ZnAlON (space group P4_2/m) | r²SCAN | density: 4.40 g/cm³ | energy above competing phases: 49 meV/atom | cohesive energy: 4.82 eV/atom
LiRaBiTe3 (space group Cmcm) | r2SCAN+rVV10 | volume: 33.9 Å³ per atom
CdHPO3 (space group R-3) | r²SCAN | depth of the self-trapped hole's level: 2.16 eV | hole self-trapping energy: 0.77 eV
CoAl3 (space group Pnma), (111) surface plane, no spin | r²SCAN | work function: 4.04 eV